non-crystalline InGaZnO4 formed by cooling at 3 kelvin per picosecond, Zn atom (neighbours O at 1.89, 1.92, 1.95 and 2.08 Å; nearest metal Ga at 3.15 Å; 2.8 Å from the defect) at interstitial H (charge 0; as H on metal; nearest metals Zn at 1.7 Å, Ga at 2.1 Å, Zn at 2.8 Å, Ga at 3.2 Å and In at 3.4 Å) / r²SCAN (remark: a learned potential made the glass; the isotropic part lacks core polarization; this form is never the stable one in HSE06) / isotropic ⁶⁷Zn hyperfine coupling constant: -4.0 MHz / ⁶⁷Zn HFC tensor principal value of least magnitude: -3.6 MHz / intermediate-magnitude principal component of the zinc-67 hyperfine interaction: -4.1 MHz / largest-magnitude principal value of the ⁶⁷Zn hyperfine tensor: -4.2 MHz